Calculated properties

With MACE-MPA-0 (machine-learned potential), we obtain for LaIrAsO (P4/nmm) a volume per atom of 18.0 Å^3/atom.